First-principles data

crystal & space group & case & method & remark & result \\
\hline
AuAg$_2$Sn & I-4m2 & (100) facet, t$_{film}$ = 4.3 Å & r²SCAN+rVV10 & - & work function φ 4.30 eV \\
alpha-vanadia & Pmmn & (100) facet, t$_{film}$ = 5.3 Å & PET-OMAD-S (machine-learned potential) & - & surface energy per unit area 0.31 J/m² \\
SrMg$_6$Ge$_2$ & P4/mmm & - & HSE12s & - & near-Fermi-level density of states (DOS, window half-width ≈ 0.4 eV) 0.292 states/eV per atom \\
Cd2HgO3 & R-3m & Bi substituting for Cd, 1 in 8 & DFT-HSE06 & doubtful: it includes the strain energy of another functional's geometry & energy of substitution 0.73 eV \\
Au$_2$Cu & P-62m & (10-10) facet, t$_{film}$ = 6.5 Å & vdW-DF3-opt1 & - & near-Fermi-level density of states (DOS, window half-width ≈ 0.2 eV) 0.329 states/eV per atom \\
MoNi$_2$Si$_3$ & R3m & point defect Ga$_\text{Si}$ (site 2 of 3), substitution level 1/12 & DFT-PBEsol & - & energy of substitution 0.11 eV \\
MgZrSe2 & P63/mmc & - & r²SCAN+D3(BJ)+SOC & doubtful & directionally averaged hole effective mass (harmonic mean) 0.367 m_e \\
Mg3Au2Ag2 & R-3m & (0001) surface, 20.1 Å film & vdW-DF3-opt1 & doubtful & near-Fermi-level density of states (DOS, window half-width ≈ 0.2 eV) 0.269 states/eV per atom \\